Relaxed structures from a DFT study of the etch step (*N)2(*NH)Si(NH2) + HCl(g) + H2O(g) → (*N)2(*NH)SiCl + H2O(g) + NH3(g) (HCl replacing NH2, with H2O as the proton's relay) on β-Si3N4(0001) with 6.0 NH2 and 6.0 NH per nm²

They can include metastable forms and reference structures, such as a clean host or a free molecule. Learned potentials proposed many of the starting structures, and made any amorphous part.

A slab (ClH48N69OSi45), relaxed in r2SCAN+rVV10 with the first 60 atoms held:
164
Lattice="13.1581 0 0 -6.5791 11.3953 0 0 0 27.5" pbc="T T F"
H 10.907 0.976 6
H 6.859 1.361 6
H 1.971 1.461 6
H 4.328 4.775 6
H 0.28 5.159 6
H 8.55 5.26 6
H -2.251 8.573 6
H 6.859 8.958 6
H 1.971 9.058 6
H 4.546 1.866 6.36
H -0.657 2.727 6.36
H 9.269 3.005 6.359
H -2.033 5.664 6.36
H 5.922 6.525 6.36
H 2.689 6.803 6.359
H 4.546 9.463 6.36
H -0.657 10.323 6.36
H -3.89 10.602 6.359
N 8.772 0 7.197
Si 10.487 0.212 7.197
Si 7.731 1.379 7.197
Si 1.52 2.207 7.197
N -0.203 2.392 7.197
N 4.609 2.426 7.197
N 8.752 2.779 7.197
N 2.193 3.798 7.197
Si 3.908 4.011 7.197
Si 1.152 5.177 7.197
Si 8.099 6.006 7.197
N -1.97 6.225 7.197
N 6.376 6.191 7.197
N 2.173 6.577 7.197
N -4.386 7.597 7.197
Si -2.672 7.809 7.197
Si 7.731 8.975 7.197
Si 1.52 9.804 7.197
N -0.203 9.989 7.197
N 4.609 10.023 7.197
N -4.406 10.375 7.197
N 4.386 0 8.649
N 10.985 1.02 8.649
N 1.97 1.372 8.649
N 6.783 1.406 8.649
Si 5.059 1.591 8.649
Si -1.152 2.42 8.649
Si 9.251 3.586 8.649
N -2.193 3.799 8.649
N 4.406 4.818 8.649
N 0.203 5.205 8.649
N 8.549 5.171 8.649
Si -1.52 5.389 8.649
Si 5.427 6.218 8.649
Si 2.672 7.384 8.649
N 4.386 7.597 8.649
N -2.173 8.617 8.649
N 1.97 8.969 8.649
N 6.782 9.003 8.649
Si 5.059 9.188 8.649
Si -1.152 10.017 8.649
Si -3.908 11.183 8.649
N 8.772 0 10.122
Si 10.491 0.197 10.101
Si 7.737 1.39 10.109
Si 1.505 2.215 10.081
N -0.217 2.391 10.093
N 4.614 2.41 10.103
N 8.757 2.794 10.092
N 2.194 3.8 10.13
Si 3.918 4 10.106
Si 1.163 5.195 10.101
Si 8.084 6.01 10.1
N -1.958 6.215 10.09
N 6.357 6.19 10.097
N 2.185 6.594 10.099
N -4.389 7.6 10.121
Si -2.668 7.8 10.107
Si 7.735 8.985 10.103
Si 1.507 9.806 10.103
N -0.219 9.985 10.099
N 4.619 10.009 10.096
N -4.401 10.389 10.095
N 1.956 1.375 11.537
Si -1.18 2.407 11.543
Si 9.246 3.616 11.545
Si -1.499 5.384 11.545
Si -3.899 11.19 11.546
N 10.994 0.998 11.554
N 6.802 1.416 11.568
Si 5.087 1.578 11.56
N -2.19 3.801 11.628
N 4.403 4.802 11.565
N 0.224 5.216 11.557
N 8.537 5.189 11.551
Si 5.417 6.206 11.563
Si 2.67 7.41 11.562
N -2.18 8.594 11.568
N 1.951 8.98 11.56
N 6.801 9.031 11.562
Si 5.078 9.192 11.564
Si -1.167 9.991 11.559
N -2.19 11.388 11.637
N 4.39 7.602 11.656
Si 1.52 2.275 12.915
N -0.167 2.432 12.933
N 4.53 2.432 12.932
N 8.758 2.753 12.92
N -1.998 6.235 12.926
N 6.427 6.211 12.942
N 2.178 6.535 12.947
N -0.162 10.014 12.94
N 4.569 10.062 12.945
Si 10.465 0.236 13.024
Si 7.742 1.392 13.048
Si 3.915 4.021 13.037
Si 1.142 5.185 13.026
Si 8.127 6.015 13.025
Si 7.731 8.965 13.026
Si 1.531 9.817 13.026
N -4.411 10.354 12.954
Si -2.666 7.797 13.051
N 8.765 0.004 13.154
N 2.196 3.807 13.177
N -4.38 7.611 13.163
H 9.482 2.754 13.634
H -0.486 3.148 13.588
H -2.383 5.606 13.629
H 2.923 6.498 13.641
H 6.083 6.874 13.635
H 4.146 9.432 13.627
H -3.69 10.39 13.672
H -0.63 10.437 13.736
H 4.61 1.887 13.786
H 1.209 0.489 14.446
N 10.874 1.141 14.426
N 0.159 5.073 14.442
N 8.699 5.207 14.432
N 6.743 8.906 14.436
N 2.09 9 14.439
N 1.803 1.319 14.456
N 4.341 4.875 14.464
N -2.133 8.424 14.547
H 11.817 1.425 14.626
N 6.957 1.575 14.553
H 5.314 5.115 14.592
H -0.515 5.806 14.614
H 1.779 8.054 14.6
H -1.141 8.593 14.634
H 6.029 9.604 14.574
H 2.763 0.953 14.676
H 6.459 2.446 14.683
H 8.384 4.276 14.654
H 6.427 0.843 15.008
H -2.622 9.144 15.061
H 10.315 0.992 15.252
H 1.59 1.914 15.264
H 3.938 4.478 15.306
H 0.684 4.856 15.279
H 8.809 5.783 15.254
H 7.21 8.652 15.295
H 2.049 9.553 15.285
Cl 4.271 0.145 15.74
H 3.494 2.025 16.525
O 2.931 2.822 16.633
H 2.881 2.957 17.583

A slab (ClH48N69OSi45), relaxed in r2SCAN+rVV10 with the first 60 atoms held:
164
Lattice="13.1581 0 0 -6.5791 11.3953 0 0 0 27.5" pbc="T T F"
H 10.907 0.976 6
H 6.859 1.361 6
H 1.971 1.461 6
H 4.328 4.775 6
H 0.28 5.159 6
H 8.55 5.26 6
H -2.251 8.573 6
H 6.859 8.958 6
H 1.971 9.058 6
H 4.546 1.866 6.36
H -0.657 2.727 6.36
H 9.269 3.005 6.359
H -2.033 5.664 6.36
H 5.922 6.525 6.36
H 2.689 6.803 6.359
H 4.546 9.463 6.36
H -0.657 10.323 6.36
H -3.89 10.602 6.359
N 8.772 0 7.197
Si 10.487 0.212 7.197
Si 7.731 1.379 7.197
Si 1.52 2.207 7.197
N -0.203 2.392 7.197
N 4.609 2.426 7.197
N 8.752 2.779 7.197
N 2.193 3.798 7.197
Si 3.908 4.011 7.197
Si 1.152 5.177 7.197
Si 8.099 6.006 7.197
N -1.97 6.225 7.197
N 6.376 6.191 7.197
N 2.173 6.577 7.197
N -4.386 7.597 7.197
Si -2.672 7.809 7.197
Si 7.731 8.975 7.197
Si 1.52 9.804 7.197
N -0.203 9.989 7.197
N 4.609 10.023 7.197
N -4.406 10.375 7.197
N 4.386 0 8.649
N 10.985 1.02 8.649
N 1.97 1.372 8.649
N 6.783 1.406 8.649
Si 5.059 1.591 8.649
Si -1.152 2.42 8.649
Si 9.251 3.586 8.649
N -2.193 3.799 8.649
N 4.406 4.818 8.649
N 0.203 5.205 8.649
N 8.549 5.171 8.649
Si -1.52 5.389 8.649
Si 5.427 6.218 8.649
Si 2.672 7.384 8.649
N 4.386 7.597 8.649
N -2.173 8.617 8.649
N 1.97 8.969 8.649
N 6.782 9.003 8.649
Si 5.059 9.188 8.649
Si -1.152 10.017 8.649
Si -3.908 11.183 8.649
N 8.773 0.001 10.127
Si 10.492 0.201 10.102
Si 7.737 1.391 10.106
Si 1.505 2.212 10.087
N -0.219 2.391 10.096
N 4.612 2.411 10.101
N 8.758 2.795 10.096
N 2.191 3.797 10.129
Si 3.914 4.002 10.104
Si 1.159 5.193 10.105
Si 8.085 6.008 10.101
N -1.96 6.212 10.096
N 6.36 6.193 10.093
N 2.182 6.592 10.096
N -4.387 7.599 10.126
Si -2.665 7.796 10.101
Si 7.736 8.986 10.102
Si 1.509 9.805 10.102
N -0.216 9.987 10.092
N 4.619 10.012 10.094
N -4.397 10.387 10.094
N 1.954 1.368 11.545
Si -3.896 11.189 11.547
N 10.99 1.004 11.556
N 6.797 1.414 11.561
Si 5.08 1.587 11.563
Si -1.174 2.411 11.552
Si 9.241 3.607 11.558
N -2.195 3.802 11.65
N 4.401 4.811 11.553
N 0.22 5.219 11.56
N 8.535 5.183 11.555
Si -1.499 5.388 11.56
Si 5.414 6.211 11.554
Si 2.668 7.402 11.561
N 4.387 7.603 11.649
N -2.171 8.602 11.554
N 1.954 8.975 11.555
N 6.798 9.034 11.56
Si 5.074 9.191 11.56
Si -1.155 10 11.554
N -2.186 11.39 11.645
Si 1.529 2.27 12.937
N -0.162 2.425 12.94
N 4.549 2.459 12.928
N 8.738 2.739 12.937
N 6.428 6.233 12.927
N -2.007 6.255 12.941
N 2.171 6.534 12.946
N -0.155 10.009 12.937
N 4.565 10.06 12.942
Si 10.47 0.235 13.023
Si 7.721 1.37 13.035
Si 3.913 4.043 13.034
Si 1.138 5.18 13.04
Si 8.119 6.015 13.02
Si -2.673 7.822 13.02
Si 7.723 8.961 13.023
Si 1.541 9.806 13.02
N -4.386 10.335 12.96
N 8.769 0.001 13.169
N 2.198 3.809 13.169
N -4.38 7.607 13.176
H 9.478 2.717 13.638
H -0.479 3.144 13.595
H -2.402 5.624 13.636
H 2.917 6.487 13.641
H 6.076 6.888 13.623
H 4.141 9.427 13.62
H -3.574 10.176 13.568
H -0.503 10.684 13.617
H 4.565 1.936 13.798
H 1.765 0.279 14.171
N 10.889 1.148 14.423
N 1.861 1.281 14.43
N 4.342 4.942 14.431
N 0.154 5.055 14.436
N 8.676 5.192 14.431
N -2.254 8.748 14.415
N 6.73 8.908 14.428
N 2.109 8.987 14.428
N 6.763 1.275 14.456
H 5.327 5.154 14.512
H 11.846 1.415 14.586
H 8.334 4.255 14.591
H 1.807 8.039 14.592
H -1.28 8.96 14.573
H 6.033 9.626 14.558
H -0.503 5.784 14.661
H 6.163 2.003 14.818
H 2.783 1.442 14.908
H 7.174 0.771 15.228
H 1.191 1.556 15.158
H 10.414 0.898 15.278
H 4.042 4.455 15.273
H 0.57 4.624 15.255
H 8.63 5.741 15.278
H -2.717 8.474 15.27
H 7.197 8.671 15.291
H 2.097 9.532 15.279
Cl 4.074 2.152 16.345
O 1.127 2.972 16.585
H 2.104 2.826 16.653
H 0.814 2.944 17.493

A slab (H45N69Si45), relaxed in r2SCAN+rVV10 with the first 60 atoms held:
159
Lattice="13.1581 0 0 -6.5791 11.3953 0 0 0 27.5" pbc="T T F"
H 10.907 0.976 6
H 6.859 1.361 6
H 1.971 1.461 6
H 4.328 4.775 6
H 0.28 5.159 6
H 8.55 5.26 6
H -2.251 8.573 6
H 6.859 8.958 6
H 1.971 9.058 6
H 4.546 1.866 6.36
H -0.657 2.727 6.36
H 9.269 3.005 6.359
H -2.033 5.664 6.36
H 5.922 6.525 6.36
H 2.689 6.803 6.359
H 4.546 9.463 6.36
H -0.657 10.323 6.36
H -3.89 10.602 6.359
N 8.772 0 7.197
Si 10.487 0.212 7.197
Si 7.731 1.379 7.197
Si 1.52 2.207 7.197
N -0.203 2.392 7.197
N 4.609 2.426 7.197
N 8.752 2.779 7.197
N 2.193 3.798 7.197
Si 3.908 4.011 7.197
Si 1.152 5.177 7.197
Si 8.099 6.006 7.197
N -1.97 6.225 7.197
N 6.376 6.191 7.197
N 2.173 6.577 7.197
N -4.386 7.597 7.197
Si -2.672 7.809 7.197
Si 7.731 8.975 7.197
Si 1.52 9.804 7.197
N -0.203 9.989 7.197
N 4.609 10.023 7.197
N -4.406 10.375 7.197
N 4.386 0 8.649
N 10.985 1.02 8.649
N 1.97 1.372 8.649
N 6.783 1.406 8.649
Si 5.059 1.591 8.649
Si -1.152 2.42 8.649
Si 9.251 3.586 8.649
N -2.193 3.799 8.649
N 4.406 4.818 8.649
N 0.203 5.205 8.649
N 8.549 5.171 8.649
Si -1.52 5.389 8.649
Si 5.427 6.218 8.649
Si 2.672 7.384 8.649
N 4.386 7.597 8.649
N -2.173 8.617 8.649
N 1.97 8.969 8.649
N 6.782 9.003 8.649
Si 5.059 9.188 8.649
Si -1.152 10.017 8.649
Si -3.908 11.183 8.649
N 8.772 0 10.131
Si 10.493 0.2 10.102
Si 7.738 1.39 10.102
Si 1.506 2.208 10.102
N -0.219 2.391 10.095
N 4.618 2.413 10.094
N 8.76 2.792 10.095
N 2.193 3.798 10.131
Si 3.914 3.999 10.102
Si 1.159 5.189 10.102
Si 8.085 6.006 10.102
N -1.962 6.212 10.095
N 6.36 6.19 10.095
N 2.181 6.591 10.095
N -4.386 7.597 10.131
Si -2.665 7.797 10.102
Si 7.738 8.987 10.102
Si 1.506 9.805 10.102
N -0.219 9.988 10.095
N 4.617 10.01 10.095
N -4.398 10.389 10.095
N 4.386 0 11.649
N 10.99 1.003 11.556
N 1.952 1.376 11.556
N 6.795 1.42 11.556
Si 5.075 1.587 11.556
Si -1.163 2.408 11.556
Si 9.246 3.602 11.556
N -2.193 3.798 11.649
N 4.411 4.801 11.556
N 0.216 5.218 11.556
N 8.532 5.175 11.556
Si -1.504 5.385 11.556
Si 5.416 6.207 11.556
Si 2.667 7.4 11.556
N 4.386 7.597 11.649
N -2.168 8.6 11.556
N 1.952 8.973 11.556
N 6.795 9.016 11.556
Si 5.075 9.184 11.556
Si -1.163 10.005 11.556
Si -3.912 11.198 11.556
N -0.157 2.419 12.938
N 4.562 2.453 12.938
N 8.754 2.725 12.938
N 6.422 6.218 12.938
N -2.017 6.251 12.938
N 2.174 6.523 12.938
N -0.157 10.017 12.938
N 4.562 10.049 12.938
N -4.405 10.322 12.938
Si 10.477 0.227 13.019
Si 7.724 1.363 13.019
Si 1.537 2.209 13.019
Si 3.897 4.025 13.019
Si 1.144 5.161 13.019
Si 8.116 6.007 13.019
Si -2.682 7.824 13.019
Si 7.723 8.96 13.019
Si 1.537 9.806 13.019
N 8.772 0 13.183
N 2.193 3.798 13.184
N -4.386 7.597 13.183
H 4.143 1.82 13.618
H 9.51 2.68 13.62
H -0.498 3.094 13.621
H -2.433 5.618 13.62
H 2.93 6.479 13.62
H 6.082 6.895 13.62
H 4.146 9.416 13.62
H -3.647 10.275 13.619
H -0.496 10.696 13.619
N 10.916 1.128 14.427
N 6.722 1.293 14.426
N 2.1 1.377 14.426
N 4.337 4.927 14.427
N 0.144 5.091 14.427
N 8.677 5.175 14.427
N -2.241 8.726 14.426
N 6.722 8.89 14.427
N 2.098 8.974 14.427
H 1.791 0.426 14.562
H 11.896 1.33 14.564
H 6.052 2.039 14.555
H 8.365 4.224 14.559
H 5.316 5.131 14.563
H -0.522 5.838 14.564
H 1.785 8.023 14.559
H -1.261 8.934 14.556
H 6.056 9.636 14.56
H 10.482 0.805 15.281
H 7.218 1.088 15.282
H 2.046 1.913 15.281
H 3.902 4.608 15.281
H 0.638 4.873 15.281
H 8.611 5.71 15.282
H -2.668 8.4 15.282
H 7.219 8.679 15.281
H 2.032 9.508 15.282

A slab (ClH48N69OSi45), relaxed in r2SCAN+rVV10 with the first 60 atoms held:
164
Lattice="13.1581 0 0 -6.5791 11.3953 0 0 0 27.5" pbc="T T F"
H 10.907 0.976 6
H 6.859 1.361 6
H 1.971 1.461 6
H 4.328 4.775 6
H 0.28 5.159 6
H 8.55 5.26 6
H -2.251 8.573 6
H 6.859 8.958 6
H 1.971 9.058 6
H 4.546 1.866 6.36
H -0.657 2.727 6.36
H 9.269 3.005 6.359
H -2.033 5.664 6.36
H 5.922 6.525 6.36
H 2.689 6.803 6.359
H 4.546 9.463 6.36
H -0.657 10.323 6.36
H -3.89 10.602 6.359
N 8.772 0 7.197
Si 10.487 0.212 7.197
Si 7.731 1.379 7.197
Si 1.52 2.207 7.197
N -0.203 2.392 7.197
N 4.609 2.426 7.197
N 8.752 2.779 7.197
N 2.193 3.798 7.197
Si 3.908 4.011 7.197
Si 1.152 5.177 7.197
Si 8.099 6.006 7.197
N -1.97 6.225 7.197
N 6.376 6.191 7.197
N 2.173 6.577 7.197
N -4.386 7.597 7.197
Si -2.672 7.809 7.197
Si 7.731 8.975 7.197
Si 1.52 9.804 7.197
N -0.203 9.989 7.197
N 4.609 10.023 7.197
N -4.406 10.375 7.197
N 4.386 0 8.649
N 10.985 1.02 8.649
N 1.97 1.372 8.649
N 6.783 1.406 8.649
Si 5.059 1.591 8.649
Si -1.152 2.42 8.649
Si 9.251 3.586 8.649
N -2.193 3.799 8.649
N 4.406 4.818 8.649
N 0.203 5.205 8.649
N 8.549 5.171 8.649
Si -1.52 5.389 8.649
Si 5.427 6.218 8.649
Si 2.672 7.384 8.649
N 4.386 7.597 8.649
N -2.173 8.617 8.649
N 1.97 8.969 8.649
N 6.782 9.003 8.649
Si 5.059 9.188 8.649
Si -1.152 10.017 8.649
Si -3.908 11.183 8.649
N 8.772 0.001 10.118
Si 10.491 0.197 10.101
Si 7.737 1.39 10.109
Si 1.506 2.214 10.086
N -0.216 2.387 10.095
N 4.614 2.411 10.102
N 8.758 2.794 10.092
N 2.192 3.8 10.126
Si 3.914 3.998 10.099
Si 1.162 5.195 10.1
Si 8.088 6.011 10.099
N -1.961 6.214 10.089
N 6.36 6.191 10.093
N 2.183 6.595 10.098
N -4.389 7.601 10.119
Si -2.668 7.801 10.108
Si 7.735 8.988 10.103
Si 1.505 9.809 10.101
N -0.221 9.987 10.101
N 4.618 10.007 10.096
N -4.404 10.395 10.102
N 1.966 1.387 11.548
Si -1.174 2.399 11.549
Si 9.247 3.611 11.548
N 8.541 5.187 11.549
Si -1.503 5.377 11.539
Si 5.414 6.206 11.548
N 10.996 0.991 11.556
N 6.802 1.416 11.567
Si 5.086 1.578 11.559
N -2.188 3.792 11.628
N 4.396 4.808 11.553
N 0.22 5.219 11.553
Si 2.667 7.415 11.556
N -2.183 8.594 11.568
N 1.951 8.984 11.557
N 6.8 9.028 11.565
Si 5.079 9.19 11.563
Si -1.171 9.994 11.563
Si -3.906 11.195 11.561
N -2.195 11.391 11.64
N 4.39 7.6 11.656
Si 1.524 2.275 12.935
N -0.161 2.416 12.937
N 4.542 2.448 12.93
N 8.758 2.752 12.927
N -2.009 6.224 12.918
N 6.43 6.189 12.924
N 2.17 6.547 12.943
N -0.168 10.012 12.943
Si 10.467 0.231 13.027
Si 7.74 1.389 13.049
Si 3.911 4.028 13.02
Si 1.135 5.195 13.021
Si 8.133 6.014 13.022
Si 7.739 8.967 13.028
Si 1.523 9.82 13.022
N 4.556 10.045 12.954
N -4.436 10.372 12.969
N 8.766 0.003 13.142
Si -2.663 7.792 13.051
N 2.196 3.829 13.17
N -4.38 7.611 13.151
H 9.49 2.742 13.635
H -0.518 3.074 13.629
H -2.389 5.595 13.621
H 2.912 6.525 13.64
H 4.052 9.421 13.588
H 6.01 6.739 13.662
H -3.771 10.476 13.735
H 4.649 1.911 13.786
H -0.649 10.39 13.755
N 10.878 1.136 14.434
N 4.366 4.891 14.446
N 0.15 5.101 14.437
N 8.671 5.229 14.446
N 2.094 9.006 14.436
H 5.885 9.39 14.443
N 1.911 1.489 14.532
N 6.808 8.975 14.493
N 6.954 1.559 14.553
H 5.355 5.007 14.617
H -0.544 5.822 14.577
H 1.762 8.068 14.606
N -2.117 8.372 14.557
H -1.113 8.458 14.642
H 2.874 1.096 14.696
H 11.845 1.236 14.697
H 6.496 2.445 14.716
H 8.42 4.283 14.682
H 1.312 0.714 14.893
H 6.404 0.832 14.995
H -2.526 9.176 15.02
H 6.818 8.141 15.06
H 10.303 0.932 15.24
H 1.825 2.228 15.229
H 8.907 5.797 15.245
H 3.894 4.593 15.289
H 0.66 4.929 15.293
H 2.052 9.567 15.276
Cl 4.279 0.036 15.645
H -5.764 10.187 15.681
O -5.559 10.978 16.238
H -4.618 10.894 16.456
